Simulation summary

When substitutional Ag on the Cd site (AgCd) in HgCdSTe (space group R3m) (site fraction 1/7) is calculated with LDA (remark: doubtful), the total spin moment m_s of the cell is 0.001 Bohr magnetons and the maximum atom-resolved spin moment is 0.000 Bohr magnetons.
When a MoWGeSi₃(0 1 0) slab (space group Amm2) (slab thickness = 6.8 Å) is calculated with r2SCAN, the density of states N(E) averaged over approximately E_F ± 0.2 eV is 0.688 states/eV per atom.